First-principles data

With HSE06-D3(BJ)//r2SCAN+rVV10 with a CCSD(T) cluster correction, we obtain for the etch step (*O)Si(OH)3 + H2O(g) → *OH + Si(OH)4(g) (H2O breaking the last Si-O back bond; once the site has reacted with 2 H2O) on (10-10) face of α-quartz SiO2 carrying 7.6 vicinal silanol groups per nm² (A_cell = 1.31 nm²) (remark: r2SCAN+rVV10 missed its lab check on barriers) an activation barrier (from the adsorbed state) of 1.62 eV, a transition-state energy (relative to the separated reactants) of 0.88 eV, a reverse barrier (from the adsorbed products) of 1.04 eV and an overall barrier (largest rise from any state to a later one, desorption included) of 1.62 eV.